Computed values

Within DFT-r2SCAN, a-InGaZnO4:F_i (at a site where it rests at charge -1 as a fluoride ion, with F bonded to Ga at 1.99 Å, Zn at 2.32 Å, Fermi level at the conduction band minimum, against ½F2) (remark: a learned potential made the glass; not checked against measurements; one site in one model) is found to have a formation energy (charge -1) of -3.28 eV.